Calculated properties

Compound & Symmetry & Case & Functional & Result \\
\hline
Fe2CoPd & Pmmm & - & DFT (LDA) & mean density of states in a window of roughly ±0.2 eV centred on E$_{F}$ 1.153 states/eV per atom; average Fermi velocity 2.553 10⁵ m/s; spin polarization near the Fermi level -50.15 %; largest local magnetic moment (spin contribution) 2.599 Bohr magnetons \\
Zr$_{2}$Ta$_{3}$C$_{3}$Si$_{2}$ & R3m, rhombohedral & - & DFT-PBEsol & mean density of states in a window of roughly ±0.2 eV centred on E$_{F}$ 0.512 states/eV per atom \\
Li4Cu2GeSb & P-4m2 & +3.6% biaxial strain in the (100) plane & DFT-PBEsol & mean density of states in a window of roughly ±0.2 eV centred on E$_{F}$ 0.209 states/eV per atom \\
GaMgLi$_{2}$ & P6$_{3}$/mmc, hexagonal & - & DFT-PBEsol & mean density of states in a window of roughly ±0.2 eV centred on E$_{F}$ 0.450 states/eV per atom; G$_{VRH}$ 12.53 GPa; Young's modulus (Voigt–Reuss–Hill average) 33.17 GPa; elastic stiffness constant C$_{11}$ 70.31 GPa; elastic stiffness constant C$_{12}$ 36.90 GPa; elastic stiffness constant C$_{13}$ 4.11 GPa \\